First-principles data

DFT (PBEsol) run on ordered Sn0.5Si0.5O2(100) slab in P-42_1m, No. 113, 9.1 Å thick finished: conduction band minimum below the vacuum level = 5.28 eV
DFT (PBEsol) run on ordered GaTe0.5Se0.5, Se_Te× defect in a sheet, supercell of 36 atoms (remark: doubtful) finished: conduction band minimum below the vacuum level = 4.46 eV
DFT (LDA) run on ordered Sc0.5Al0.5N(11-20) slab in P-6m2, No. 187, 7.0 Å thick finished: conduction band minimum below the vacuum level = 2.57 eV
HSE06@PBE run on BN in P-6m2, No. 187, nanosheet, 3 ML finished: conduction band minimum below the vacuum level = 0.87 eV [experiment: BN (cubic, F-43m): electron affinity = -0.3 eV]